Simulation summary

[r2SCAN+rVV10] KRuF6 (R-3m): magnetization M = 0.00 Bohr magnetons per atom
[r2SCAN meta-GGA] tetragonal As2BaFeRh (I-4m2): maximum local magnetic moment = 2.83 μ_B, saturation magnetization = 0.00 T, Fermi-level spin polarization magnitude = 0.0 %, min(E_non-FM) − E_FM = -205 meV per magnetic atom
[r2SCAN+rVV10] CsRuBr6 (R-3m): maximum local magnetic moment = 1.78 μ_B, saturation magnetization = 0.00 T, min(E_non-FM) − E_FM = -23 meV per magnetic atom
[r2SCAN+rVV10] rhombohedral Bi2Ge3Te6 (R-3m): magnetization M = 0.00 Bohr magnetons per atom
[r2SCAN meta-GGA] orthorhombic Cu2Mn2Se4Zn (Fmm2): atomic volume = 21.2 Å3/atom
[r2SCAN+U] FeMoO4 (I4/mmm): maximum local magnetic moment = 3.88 μ_B, saturation magnetization = 0.10 T, Fermi-level spin polarization magnitude = 56 %, min(E_non-FM) − E_FM = -61 meV per magnetic atom
[DFT (PBE)] tetragonal B2CoTa2 (P4/mbm): B_0 = 273 GPa
[r2SCAN+D4] monoclinic Cl6O7S4 (C2): magnetization M = 0.00 Bohr magnetons per atom
[r2SCAN meta-GGA] GdFeC2 (Amm2): atomic volume = 12.8 Å3/atom
[r2SCAN+rVV10] triclinic C4FTl (P1): calculated E_gap = 0.12 eV
[r2SCAN+U] ordered inverse spinel Mg2O4V (P4122), element: Li: strain ε_max after filling with Li = 0.4 %, mean potential for lithium intercalation = 2.31 V, Li intercalation capacity = 157 mAh/g
[r2SCAN meta-GGA] hexagonal B3Os2 (P63/mmc): magnetization M = 0.00 Bohr magnetons per atom
[HSEsol] Cs2CuInBr6 (Fm-3m): calculated min. direct gap = 0.57 eV, theoretical density = 5.05 g/cc, ΔE vs. competing phases = 44 meV per atom
[r2SCANh] monoclinic Be4In5Ir3S16 (P21/c): calculated min. direct gap = 2.24 eV, calculated band-gap energy (incl. SOC) = 2.21 eV, theoretical density = 5.36 g/cc, ΔE vs. competing phases = 15 meV per atom
[DFT (PBE)] orthorhombic HfO3Pb (Imma): shear modulus = 76 GPa, Young modulus = 197 GPa
[r2SCAN+rVV10] cubic Cl5Rb3Zn (Fm-3m): magnetization M = 0.00 Bohr magnetons per atom